First-principles data

When K3Rh9In3Sn8 in P-6m2 is calculated with r2SCAN+rVV10, for its lowest face, the γs is 0.15 J/m2 and the work function Φ is 2.23 eV. When Au2Ti3C2 in No. 166 is calculated with r2SCAN, for its lowest face, the γs is 0.78 J/m2 and the work function Φ is 3.65 eV. We ran r2SCAN, for its lowest face on Sn2Hf11N10 in No. 187 and found that its γs is 0.33 J/m2 and its work function Φ is 4.94 eV. We ran r2SCAN, for its lowest face on W10Ta7NaSb2 in No. 123 and found that its γs is 0.33 J/m2 and its work function Φ is 1.61 eV. When CsCa3SiAs in P4/nmm is calculated with r2SCAN, for its lowest face, the γs is 0.14 J/m2 and the surface IP is 1.66 eV. When Sc24BaS25 in No. 87 is calculated with r2SCAN, for its lowest face, the γs is 0.44 J/m2 and the work function Φ is 2.05 eV. We ran r2SCAN+rVV10, for its lowest face on Ca3C16I2 in R-3m and found that its γs is 0.10 J/m2 and its work function Φ is 3.20 eV. We ran r2SCAN+rVV10, for its lowest face on AgGaTe2 in P-4m2 and found that its γs is 0.36 J/m2 and its surface IP is 5.20 eV. When monoclinic ZrO2 in No. 14 is calculated with r2SCAN, for its lowest face, the γs is 1.16 J/m2 and the surface IP is 6.83 eV. We ran r2SCAN+rVV10, for its lowest face on Al6TlZr6C9Sb2 in No. 164 and found that its γs is 0.39 J/m2 and its work function Φ is 3.94 eV. When Ni4Cu14Be16TlBi in P4mm is calculated with PBEsol, for its lowest face, the γs is 0.32 J/m2 and the work function Φ is 4.13 eV. We ran r2SCAN, for its lowest face on CsZr9Bi6N6 in P31m and found that its γs is 0.22 J/m2. When AlPt8Ti7Si8 in No. 216 is calculated with r2SCAN, for its lowest face, the γs is 1.73 J/m2 and the work function Φ is 4.37 eV. We ran r2SCAN, for its lowest face on Nb2O5 in No. 87 and found that its γs is 0.37 J/m2 and its surface IP is 8.25 eV. When CaY4Ge4Te in Pmmn is calculated with r2SCAN, for its lowest face, the γs is 0.21 J/m2 and the work function Φ is 3.59 eV. When Ca3Ge4 in No. 71 is calculated with r2SCAN, for its lowest face, the γs is 0.52 J/m2 and the work function Φ is 2.15 eV. We ran r2SCAN, for its lowest face on Al2MnSi in No. 129 and found that its γs is 1.10 J/m2 and its work function Φ is 4.42 eV.